Simulation summary

CaCO3-IIIb, n-type conduction by HSE06 with spin–orbit coupling => thermopower at 300 K for a doping level of 1e+18 cm⁻³ -654 μV K⁻¹, thermopower at 300 K for a doping level of 1e+19 cm⁻³ -456 μV K⁻¹, thermopower at 300 K for a doping level of 1e+20 cm⁻³ -261 μV K⁻¹, thermopower at 300 K for a doping level of 1e+21 cm⁻³ -90 μV K⁻¹
Al2SnO4 (space group Ama2), electrons by r2SCAN with spin–orbit coupling => thermopower at 300 K for a doping level of 1e+18 cm⁻³ -584 μV K⁻¹, thermopower at 300 K for a doping level of 1e+19 cm⁻³ -387 μV K⁻¹, thermopower at 300 K for a doping level of 1e+20 cm⁻³ -203 μV K⁻¹, thermopower at 300 K for a doping level of 1e+21 cm⁻³ -61 μV K⁻¹
Ca3MoO6 (calcium molybdenum oxide) (space group R-3, #148), holes in the valence band by HSE06 with spin–orbit coupling (remark: The holes are so heavy that they may hop rather than move in bands, which the calculation assumes) => thermopower at 300 K for a doping level of 1e+18 cm⁻³ 774 μV K⁻¹, thermopower at 300 K for a doping level of 1e+19 cm⁻³ 575 μV K⁻¹, thermopower at 300 K for a doping level of 1e+20 cm⁻³ 377 μV K⁻¹, thermopower at 300 K for a doping level of 1e+21 cm⁻³ 176 μV K⁻¹
TiGeO4 (space group Cmmm, #65), n-type conduction by HSE06 with spin–orbit coupling => thermopower at 300 K for a doping level of 1e+18 cm⁻³ -439 μV K⁻¹, thermopower at 300 K for a doping level of 1e+19 cm⁻³ -246 μV K⁻¹, thermopower at 300 K for a doping level of 1e+20 cm⁻³ -90 μV K⁻¹, thermopower at 300 K for a doping level of 1e+21 cm⁻³ -30 μV K⁻¹
CsLiBr2 (cesium lithium bromide) (space group P4/nmm, #129), holes in the valence band by r2SCAN with spin–orbit coupling => thermopower at 300 K for a doping level of 1e+18 cm⁻³ 648 μV K⁻¹, thermopower at 300 K for a doping level of 1e+19 cm⁻³ 450 μV K⁻¹, thermopower at 300 K for a doping level of 1e+20 cm⁻³ 252 μV K⁻¹, thermopower at 300 K for a doping level of 1e+21 cm⁻³ 79 μV K⁻¹
BiAlO3 (bismuth aluminum oxide) (space group Pmc21, #26), n-type conduction by HSE06 with spin–orbit coupling => thermopower at 300 K for a doping level of 1e+18 cm⁻³ -439 μV K⁻¹, thermopower at 300 K for a doping level of 1e+19 cm⁻³ -245 μV K⁻¹, thermopower at 300 K for a doping level of 1e+20 cm⁻³ -86 μV K⁻¹
Ag2Al2Te3S (space group C2, #5), n-type conduction by r2SCAN with spin–orbit coupling => thermopower at 300 K for a doping level of 1e+18 cm⁻³ -279 μV K⁻¹, thermopower at 300 K for a doping level of 1e+19 cm⁻³ -112 μV K⁻¹, thermopower at 300 K for a doping level of 1e+20 cm⁻³ -31 μV K⁻¹
Cu4HfS4 (copper hafnium sulfide) (space group I-42m, #121), n-type conduction by HSE06 with spin–orbit coupling => thermopower at 300 K for a doping level of 1e+18 cm⁻³ -510 μV K⁻¹, thermopower at 300 K for a doping level of 1e+19 cm⁻³ -314 μV K⁻¹, thermopower at 300 K for a doping level of 1e+20 cm⁻³ -138 μV K⁻¹, thermopower at 300 K for a doping level of 1e+21 cm⁻³ -40 μV K⁻¹
Cd3ZnSe4 (space group P-43m), holes by r2SCAN with spin–orbit coupling => thermopower at 300 K for a doping level of 1e+18 cm⁻³ 519 μV K⁻¹, thermopower at 300 K for a doping level of 1e+19 cm⁻³ 323 μV K⁻¹, thermopower at 300 K for a doping level of 1e+20 cm⁻³ 146 μV K⁻¹, thermopower at 300 K for a doping level of 1e+21 cm⁻³ 49 μV K⁻¹
ScSeS (space group C2/m), holes by r2SCAN with spin–orbit coupling (remark: The undoped crystal's own electrons and holes change the coefficient by 10 μV/K or more up to 10¹⁹ per cm³ at 600 K and up to 10²⁰ at 900 K, and the second set's often at heavier doping and lower temperature too. Those values hang on the gap, and on giving electrons and holes the same relaxation time. r2SCAN usually makes a gap too narrow. HSE06 gives these bands a gap of 0.89 eV) => thermopower at 300 K for a doping level of 1e+18 cm⁻³ 484 μV K⁻¹, thermopower at 300 K for a doping level of 1e+19 cm⁻³ 296 μV K⁻¹, thermopower at 300 K for a doping level of 1e+20 cm⁻³ 162 μV K⁻¹, thermopower at 300 K for a doping level of 1e+21 cm⁻³ 84 μV K⁻¹
Ba2SnS4 (barium tin sulfide) (space group P21/c, #14), holes in the valence band by r2SCAN with spin–orbit coupling => thermopower at 300 K for a doping level of 1e+18 cm⁻³ 681 μV K⁻¹, thermopower at 300 K for a doping level of 1e+19 cm⁻³ 483 μV K⁻¹, thermopower at 300 K for a doping level of 1e+20 cm⁻³ 286 μV K⁻¹, thermopower at 300 K for a doping level of 1e+21 cm⁻³ 92 μV K⁻¹
Cu2CdSnTeSe3 (space group Cm, #8), n-type conduction by HSE06 with spin–orbit coupling => thermopower at 300 K for a doping level of 1e+18 cm⁻³ -190 μV K⁻¹, thermopower at 300 K for a doping level of 1e+19 cm⁻³ -61 μV K⁻¹, thermopower at 300 K for a doping level of 1e+20 cm⁻³ -39 μV K⁻¹
La2Mo2O9 (space group P1), holes by r2SCAN with spin–orbit coupling (remark: The holes are so heavy that they may hop rather than move in bands, which the calculation assumes) => thermopower at 300 K for a doping level of 1e+18 cm⁻³ 741 μV K⁻¹, thermopower at 300 K for a doping level of 1e+19 cm⁻³ 543 μV K⁻¹, thermopower at 300 K for a doping level of 1e+20 cm⁻³ 345 μV K⁻¹, thermopower at 300 K for a doping level of 1e+21 cm⁻³ 149 μV K⁻¹
Mg2PdO4 (magnesium palladium oxide) (space group Cmmm, #65), n-type conduction by HSE06 with spin–orbit coupling => thermopower at 300 K for a doping level of 1e+18 cm⁻³ -534 μV K⁻¹, thermopower at 300 K for a doping level of 1e+19 cm⁻³ -344 μV K⁻¹, thermopower at 300 K for a doping level of 1e+20 cm⁻³ -194 μV K⁻¹, thermopower at 300 K for a doping level of 1e+21 cm⁻³ -77 μV K⁻¹
chalcopyrite ZnSnN2 (space group I-42d, #122), holes in the valence band by r2SCAN with spin–orbit coupling (remark: The undoped crystal's own electrons and holes change the coefficient by 10 μV/K or more up to 10¹⁹ per cm³ at 600 K and up to 10²⁰ at 900 K, and the second set's often at heavier doping and lower temperature too. Those values, of which some even have their sign reversed, hang on the gap, and on giving electrons and holes the same relaxation time. r2SCAN usually makes a gap too narrow. HSE06 gives these bands a gap of 1.18 eV) => thermopower at 300 K for a doping level of 1e+18 cm⁻³ 630 μV K⁻¹, thermopower at 300 K for a doping level of 1e+19 cm⁻³ 433 μV K⁻¹, thermopower at 300 K for a doping level of 1e+20 cm⁻³ 241 μV K⁻¹, thermopower at 300 K for a doping level of 1e+21 cm⁻³ 84 μV K⁻¹
CaCd2As2 (calcium cadmium arsenide) (space group P-3m1, #164), holes in the valence band by HSE06 with spin–orbit coupling => thermopower at 300 K for a doping level of 1e+18 cm⁻³ 416 μV K⁻¹, thermopower at 300 K for a doping level of 1e+19 cm⁻³ 246 μV K⁻¹, thermopower at 300 K for a doping level of 1e+20 cm⁻³ 102 μV K⁻¹, thermopower at 300 K for a doping level of 1e+21 cm⁻³ 32 μV K⁻¹
Se2S (space group P1), holes by HSE06 with spin–orbit coupling => thermopower at 300 K for a doping level of 1e+18 cm⁻³ 620 μV K⁻¹, thermopower at 300 K for a doping level of 1e+19 cm⁻³ 423 μV K⁻¹, thermopower at 300 K for a doping level of 1e+20 cm⁻³ 231 μV K⁻¹, thermopower at 300 K for a doping level of 1e+21 cm⁻³ 88 μV K⁻¹
LiH2PO4 (space group Pna21, #33), holes in the valence band by HSE06 with spin–orbit coupling => thermopower at 300 K for a doping level of 1e+18 cm⁻³ 774 μV K⁻¹, thermopower at 300 K for a doping level of 1e+19 cm⁻³ 575 μV K⁻¹, thermopower at 300 K for a doping level of 1e+20 cm⁻³ 377 μV K⁻¹, thermopower at 300 K for a doping level of 1e+21 cm⁻³ 180 μV K⁻¹
RbErS2 (rubidium erbium sulfide) (space group R-3m, #166), n-type conduction by r2SCAN with spin–orbit coupling => thermopower at 300 K for a doping level of 1e+18 cm⁻³ -529 μV K⁻¹, thermopower at 300 K for a doping level of 1e+19 cm⁻³ -332 μV K⁻¹, thermopower at 300 K for a doping level of 1e+20 cm⁻³ -151 μV K⁻¹, thermopower at 300 K for a doping level of 1e+21 cm⁻³ -41 μV K⁻¹
La2ZnSnS5 (lanthanum zinc tin sulfide) (space group Cmc21, #36), n-type conduction by r2SCAN with spin–orbit coupling (remark: The undoped crystal's own electrons and holes change the coefficient by 10 μV/K or more up to 10¹⁹ per cm³ at 900 K, and the second set's often at heavier doping and lower temperature too. Those values hang on the gap, and on giving electrons and holes the same relaxation time. r2SCAN usually makes a gap too narrow. HSE06 gives these bands a gap of 1.09 eV) => thermopower at 300 K for a doping level of 1e+18 cm⁻³ -516 μV K⁻¹, thermopower at 300 K for a doping level of 1e+19 cm⁻³ -319 μV K⁻¹, thermopower at 300 K for a doping level of 1e+20 cm⁻³ -138 μV K⁻¹, thermopower at 300 K for a doping level of 1e+21 cm⁻³ -24 μV K⁻¹
Sr2SnSe3 (strontium tin selenide) (space group Immm, #71), holes in the valence band by HSE06 with spin–orbit coupling => thermopower at 300 K for a doping level of 1e+18 cm⁻³ 619 μV K⁻¹, thermopower at 300 K for a doping level of 1e+19 cm⁻³ 421 μV K⁻¹, thermopower at 300 K for a doping level of 1e+20 cm⁻³ 225 μV K⁻¹, thermopower at 300 K for a doping level of 1e+21 cm⁻³ 51 μV K⁻¹
In2(CN2)3 (space group R-3c, #167), n-type conduction by HSE06 with spin–orbit coupling => thermopower at 300 K for a doping level of 1e+18 cm⁻³ -477 μV K⁻¹, thermopower at 300 K for a doping level of 1e+19 cm⁻³ -282 μV K⁻¹, thermopower at 300 K for a doping level of 1e+20 cm⁻³ -112 μV K⁻¹, thermopower at 300 K for a doping level of 1e+21 cm⁻³ -28 μV K⁻¹
SrWO4 (strontium tungsten oxide) (space group P4/nbm, #125), holes in the valence band by HSE06 with spin–orbit coupling => thermopower at 300 K for a doping level of 1e+18 cm⁻³ 796 μV K⁻¹, thermopower at 300 K for a doping level of 1e+19 cm⁻³ 597 μV K⁻¹, thermopower at 300 K for a doping level of 1e+20 cm⁻³ 400 μV K⁻¹, thermopower at 300 K for a doping level of 1e+21 cm⁻³ 208 μV K⁻¹
MgCdZn2S4 (magnesium cadmium zinc sulfide) (space group I-42m, #121), holes in the valence band by HSE06 with spin–orbit coupling => thermopower at 300 K for a doping level of 1e+18 cm⁻³ 591 μV K⁻¹, thermopower at 300 K for a doping level of 1e+19 cm⁻³ 395 μV K⁻¹, thermopower at 300 K for a doping level of 1e+20 cm⁻³ 214 μV K⁻¹, thermopower at 300 K for a doping level of 1e+21 cm⁻³ 83 μV K⁻¹